Simulation summary

## sillenite Bi12ZrO20
HSE06 hybrid DFT results
computed band-gap energy: 3.5 eV

## Be3Zn2CdSe3Te3 (Cm, no. 8)
r2SCAN meta-GGA results
directionally averaged hole effective mass (harmonic mean): 0.290 mₑ